Calculated properties

tetragonal Pd9Zn2Sb (P4/mmm) by r2SCAN => calculated E_g 0.00 eV
monoclinic Pu2SiO5 (C2/c) by r²SCAN+U => calculated E_g 1.68 eV